formula	symmetry	system	method	remark	vacuum work function [eV]
Ca₂Mg₆Y	P6/mmm, No. 191	(101̄0) surface plane, 7.9 Å film	PBEsol	-	3.39
RuNi5	Pmmn	(010) surface, 3.7 Å film	HISS	doubtful	4.25
ScTeSe₄	C2/m, No. 12	2D form, 3 layers	HSE12s+SOC	doubtful: the cells may differ in a second way, such as a distortion that only some of them made, so their differences needn't come from the stated change	6.09
TaV₅C₄	C2/m, No. 12	(100) surface plane, 18.4 Å film	r2SCAN	-	4.39